Calculated properties

[r2SCAN on r2SCAN+rVV10 geometries] Ru(0001)-(2×2) with 0.25 ML of O in hcp sites, intact adsorbed SiMe3(NHSiMe3), surface coverage 0.99 nm⁻²: electron work function (EWF) with adsorbate = 4.28 eV
[rev-vdW-DF2] NH2 adsorbed on Mo(110) precovered with 7.1 NH per nm², 1.12 nm² cell (remark: the layer has a lower arrangement that the search missed; the search may have missed a lower arrangement of the layer): shortest N-Mo distance (adsorbate N, surface Mo) = 2.16 Å, d_max(N-H) within the adsorbate = 1.03 Å
[optB88-vdW//r2SCAN+rVV10] model native oxide of Cu: Cu2O(100), bridging OH coverage 5.6 per nm², reaction butanal → C4H7O* + H* (by C-H scission), slab cell with a surface area of 1.43 nm² (remark: not checked against measurements): energy of the adsorbed products relative to the separated reactants, with surface annealing = -0.22 eV
[rev-vdW-DF2 with spin-orbit coupling] AbC/AcB structure of antiparallel (AP) bilayer SnS2, under a normal load of 1 GPa, stacking sequence read from the bottom, uppercase = anion (remark: not checked against measurements): valence band edge E_v relative to the upper vacuum level (at fractional position 0.45 along the line from Γ to K) = -6.860 eV, layer-resolved VBM weight (layer 1, numbered bottom to top) = 50 %, layer-resolved VBM weight (layer 2, numbered bottom to top) = 50 %, E_C(M) − E_vac,top = -5.533 eV, fraction of the CBM state localized on layer 1 from the bottom = 33 %, fraction of the CBM state localized on layer 2 from the bottom = 67 %
[r2SCAN+rVV10] amorphous Al2O3 with 7.2 OH per nm², C atom (bonded to 3 H and O) of intact adsorbed MeOH, coverage 0.90 per nm² (remark: one small patch, and a learned potential made the glass; the surface is metastable, as it has a lower form): smallest bond length d(C–H) = 1.08 Å, max. C-H bond distance = 1.09 Å, C-O bond distance = 1.45 Å, perpendicular height above the outermost heavy atom of the adsorbate-free substrate = 1.0 Å
[HSE] GaAs, germanium substituting for gallium (Ge(Ga)) (remark: this method missed its lab check): highest stable charge state = 1 e, minimum stable charge q_min = 0.00 e
[HSE] 2H-MoS2 [P6_3/mmc, #194], magnesium interstitial (Mg(i)) (remark: a lower state may be missing; a less sure level; may be too deep; a charge may not be stable; this method missed its lab check): (+2/+1) double donor level above the valence band = 1.05 eV, (+2/+1) double donor level below the conduction band = 0.40 eV, (+1/0) donor level above the valence band = 1.20 eV, (+1/0) donor level below the conduction band = 0.25 eV
[r2SCAN+rVV10//rev-vdW-DF2] Ir(CH2CHCH2)2(CH2CHCH)* dissociation into Ir(CH2CHCH2)2* and CH2CHCH* on Ir(111) (remark: the same calculation in rev-vdW-DF2 missed its lab check): intrinsic activation energy of the surface step, from the adsorbed reactant = 0.52 eV
[r2SCAN+rVV10] unsupported w-AlN(10-10) film (P6_3mc, 7 cation layers), without adsorbed species (remark: not checked against measurements): mean bond distance from surface N to its 3 nearest-neighbor cations = 1.80 Å, average q_Bader of surface N bound to 3 cations = -2.33 e, mean bond distance from surface N to its 4 nearest-neighbor cations = 1.88 Å, average q_Bader of surface N bound to 4 cations = -2.43 e
[rev-vdW-DF2] the reaction Ti(N(CH3)2)2(NH2)Cl* → Ti(N(CH3)2)2(HCl)(NH)* on N/Ti-terminated TiN(100) (remark: this method puts whole depositions too far uphill): Δ_rE for separately adsorbed species = 2.49 eV
[r2SCAN+rVV10] OH-terminated amorphous SiO2 (4.1 OH nm⁻²), tris(acetylacetonato)ruthenium adsorbed on a full inhibitor layer of (dimethylamino)trimethylsilane (bound by SiMe3(NMe2) + H* → SiC3H9* + C2H7N; 2.8 per nm²), less one molecule per cell,, slab cell with a surface area of 1.45 nm² (remark: crowded by its periodic images; one patch of a glass that a learned potential made; the slab has a lower form): closest O···H contact, O of the molecule to H of an inhibitor = 2.39 Å, z(Ru, precursor) − z(top heavy atom, undisturbed layer) = 2.7 Å, net charge of the adsorbed molecule by Bader charge analysis = 0.00 e
[PBEsol ΔSCF on HSE06 geometries] Si4O5N2-covered Si(001), Si atom (bonded to 3 Si at 2.35 to 2.45 Å; 2.4 Å from the defect's centre; 3.3 Å into the Si from the interface) at a Si vacancy (charge -1; spin moment 1 μB; 1.8 Å into the Si from the interface) in a stack (remark: atoms' shifts narrowly missed their lab check; one small model of the interface; the mean of any spin-split line; the frozen core made Si's shifts 12% too large in test molecules): change in the same atom's Si 2p binding energy on introducing the defect = -1.13 eV
[r2SCAN with HSE06 band edges] Al7InN8 [Cm, #8], iron interstitial (Fe(i)), ordered alloy, Δμ_Fe = -0.05 eV relative to the elemental phase (remark: a lower state may be missing; not checked against measurements): formation energy at the VBM for charge state +2 = 0.34 eV, formation energy at the VBM for charge state +1 = 2.77 eV, formation energy at the VBM for charge state 0 = 6.21 eV, formation energy at the VBM for charge state -1 = 11.00 eV, formation energy at the VBM for charge state -2 = 16.15 eV, formation energy ΔE_f with the Fermi level at the center of the bandgap = 4.87 eV
[LAK on r2SCAN geometries] a-In–Ga–Zn–O with cation ratio In:Ga:Zn = 2:3:1, Ga atom (neighbours O at 1.82, 1.84 and 1.87 Å; nearest metal Zn at 3.10 Å; 1.91 Å from the defect) with the most spin in its sphere at an O vacancy (charge +1; the missing O was bonded to 2 In and 2 Ga; nearest metals Ga at 1.9 Å, In at 2.3 Å, Ga at 2.5 Å, In at 2.8 Å and In at 3.6 Å) (remark: not checked against measurements; a learned potential made the glass; it may ionize in a larger cell; the isotropic part lacks core polarization; this form is never the stable one in HSE06): ⁶⁹Ga Fermi-contact hyperfine constant = 1814 MHz, principal ⁶⁹Ga hyperfine coupling constant of smallest magnitude = 1745 MHz, intermediate-magnitude principal value of the ⁶⁹Ga hyperfine tensor = 1746 MHz, gallium-69 principal hyperfine parameter A of largest magnitude = 1952 MHz
[r2SCAN+rVV10] anatase cell of 8 TiO2 units with 4 of its titanium atoms replaced by hafnium, single SQS, zero stress, space group P21, ideal anatase axes with a ≤ b (remark: not checked against measurements; includes local shifts around the defects): mean Ti polar displacement along the a axis = 0.029 Å, average polar displacement of Ti along b = 0.029 Å, polar displacement parallel to c averaged over titanium sites = 0.000 Å
[HSE] 4H-SiC [P6_3mc, #186], potassium substituting for carbon (K(C)), substitutional site 2b, coordination number 4 with Si ligands, mean bond length at the site 1.88 Å: minimum stable charge q_min = -2 e